Computed values

compound  space group  method  average nearest-neighbor distance around Ni (CN = 6) [Å]
Ni5Ru3Si12  C222  r²SCAN  2.387
Nb4Co3Ni5  Amm2  GGA-PBEsol  2.360